Calculated properties

* lanthanum scandium fluoride (LaScF<sub>6</sub>) (P2/m): SCAN E<sub>f</sub> -4.23 eV/atom
* orthorhombic ReS8W3 (Pmm2), -1.2% uniaxial strain along [001]: PBE+D3(BJ) longest S–neighbour distance in the first coordination sphere 2.426 angstrom, mean ε<sub>trans</sub> 0.203 %
* BiAgSeTe (R3m): PBE+D3(BJ) E<sub>f</sub> -0.21 eV/atom
* HfSnO4 (Cmmm), +4.5% shear strain between [010] and [001]: PET-OMat-S (machine-learned potential) E(ε) − E(0) 7.100 meV per atom, τ 3.978 GPa
* TiSiC<sub>2</sub> (P3m1): DFT (PBEsol) (remark: without LO-TO splitting) highest optical phonon frequency at Γ 804 cm-1
* scandium titanium nitride (ScTiN<sub>2</sub>) (P4/mmm): DFT (PBE) density of states within about 0.4 eV of the Fermi energy 0.281 states/eV per atom
* TiSnSe4, sheet, -0.8% biaxial strain in its plane: DFT (PBE) E(ε) − E(0) 1.485 meV per atom, mean in-plane 2D stress (positive = tensile) -0.595 N/m
* Ge3Si3N8 (R3), -3.6% biaxial strain in the (0001) plane, other dimensions held: HSE06@PBE computed lowest direct bandgap 5.199 eV
* Ga<sub>2</sub>Al<sub>2</sub>N<sub>3</sub>As (P3m1), +2% axial strain in the [11-20] direction: DFT (PBE) computed energy band gap 0.00 eV
* Co-Ni-Cu compound CoNiCu<sub>2</sub> (P3m1), (0001)-plane biaxial strain: -2.4%: DFT-LDA density of states within about 0.2 eV of the Fermi energy 0.677 states/eV per atom, spin polarization ratio near the Fermi energy -33.04 %, maximum site-projected spin moment 1.529 μB
* manganese nickel hydride (MnNiH<sub>4</sub>) (Cmmm): DFT (PBE) (remark: without LO-TO splitting) highest optical phonon frequency at Γ 1514 cm-1
* CdZn<sub>3</sub>SSe<sub>3</sub> (R3m), +1% axial strain in the [1-100] direction: revTPSS hole conductivity effective mass (directional harmonic mean) 0.289 m_0
* BiSb3SeTe5, sheet: DFT (PBEsol) lattice parameter along the a axis 4.218 angstrom, unit cell dimension b 7.323 angstrom, average nearest-neighbor distance 2.951 angstrom, vertical height h between the lowest and highest atoms 7.450 angstrom
* Ag-Co-Al compound AgCoAl (I4mm), +4.5% biaxial strain in (001), no Poisson relaxation: MACE-MPA-0 (machine-learned potential) (remark: without LO-TO splitting) highest optical phonon frequency at Γ 245 cm-1
* AuAg8In2Sb (Amm2): DFT (PBEsol) density of states within about 0.4 eV of the Fermi energy 0.314 states/eV per atom
* orthorhombic F5FeGa (Cmcm): PBE+U E<sub>f</sub> -2.77 eV/atom
* Al2Sc5N7 (I-4m2): DFT (PBEsol) volume 13.1 Å³ per atom
* Ni-Sn compound NiSn (Pnma): BLYP density of states within about 0.2 eV of the Fermi energy 0.279 states/eV per atom
* tungsten titanium vanadium oxide (W<sub>2</sub>TiVO<sub>8</sub>) (Immm), (001)-plane biaxial strain: -1.2%: DFT (PBE) (remark: not the ground state) density of states within about 0.4 eV of the Fermi energy 0.386 states/eV per atom, spin polarization ratio near the Fermi energy 19.89 %, maximum site-projected spin moment 1.273 μB, average in-plane stress (σ<sub>xx</sub> + σ<sub>yy</sub>)/2 (tensile > 0) -7.660 GPa
* LaLuAl2O6 (P4/mmm), at 10 GPa: r2SCAN+rVV10 volume 9.8 Å³ per atom
* RuCo4Cu (C2/m): MACE-MPA-0 (machine-learned potential) modulus of rigidity (Hill average) 100.0 GPa, Young's modulus (Voigt–Reuss–Hill average) 255.7 GPa, Hill-averaged Poisson ratio 0.278, polycrystalline longitudinal elastic wave velocity v<sub>l</sub> 5.863 km s⁻¹, speed of sound (shear waves, polycrystal) 3.253 km s⁻¹, Debye temperature from elastic constants 474.9 K
* hafnium vanadium oxide (HfVO<sub>4</sub>) (P2<sub>1</sub>), AFM stacking of FM (010) layers: LDA+U net spin moment 0.00 Bohr magnetons per atom
* rutile ZnF2 (P42/mnm): PBE0@PBE computed energy band gap 6.81 eV; vs observed: band gap = 7.0 eV
* fluorite-type CoSi<sub>2</sub>: SCAN density of states within about 0.2 eV of the Fermi energy 0.322 states/eV per atom, mean Fermi speed 7.882 10⁵ m/s